the reaction IrCp(CO)2* → Ir(CO)2* + (Cp)* on Ir(111) precovered with 7.4 O per nm², 1.61 nm² cell / harmonic transition-state theory on rev-vdW-DF2 (remark: this method missed its lab check on clean surfaces' barriers; the barrier may be far too high, as the path may not begin at the reactant's lowest pose; DFT didn't follow the whole path; may be too fast, as any rise to the separated fragments isn't counted) / log10 of the forward rate coefficient in s⁻¹ at 200 °C: 0.7 / log10 of the forward rate coefficient in s⁻¹ at 300 °C: 2.8 / log10 of the forward rate coefficient in s⁻¹ at 400 °C: 4.3 / decadic logarithm of the reactive sticking coefficient at 300 °C in the absence of blocking by the layer: 0.0
reaction Ni(CH2CHCH2)(Cp)* + H* → Ni(Cp)* + CH3CHCH2* on Al-terminated Ni2Al3(10-11) / harmonic transition-state theory on r2SCAN+rVV10//rev-vdW-DF2 (remark: the same calculation in rev-vdW-DF2 missed its lab check on barriers; only an estimate, as no saddle converged) / log10(kf/s⁻¹) at 200 °C, per site at unit coverages: 0.3 / log10(kf/s⁻¹) at 300 °C, per site at unit coverages: 2.5 / log10(kf/s⁻¹) at 400 °C, per site at unit coverages: 4.0 / log10(k_rev/s⁻¹) at 300 °C, per site at unit coverages: -27.1
reaction Ru(tmm)(CO)3* → Ru(CH2C(CH)CH2)(CO)3* + H* on Ru(0001) precovered with 7.5 CO per nm², 1.59 nm² cell, tmm: trimethylenemethane / harmonic transition-state theory on optB88-vdW//rev-vdW-DF2 (remark: the same calculation in rev-vdW-DF2 missed its lab check on clean surfaces' barriers; may be too fast, as any rise to the separated fragments isn't counted) / log10 of the forward rate coefficient in s⁻¹ at 200 °C: 9.2 / log10 of the forward rate coefficient in s⁻¹ at 300 °C: 9.9 / log10 of the forward rate coefficient in s⁻¹ at 400 °C: 10.4 / decadic logarithm of the reactive sticking coefficient at 300 °C in the absence of blocking by the layer: 0.0
reaction Mo(CH2CHCH2)Cp(CO)2* + O* → Mo(cyclo[CCHCHCHCH])(CH2CHCH2)(CO)2* + OH* on Mo(110) precovered with 9.1 O per nm², A = 1.75 nm² / harmonic transition-state theory on RPBE//rev-vdW-DF2 (remark: may be too fast, as any rise to the separated fragments isn't counted) / log10(kf/s⁻¹) at 200 °C, per site at unit coverages: -12.0 / log10(kf/s⁻¹) at 300 °C, per site at unit coverages: -7.9 / log10(kf/s⁻¹) at 400 °C, per site at unit coverages: -5.0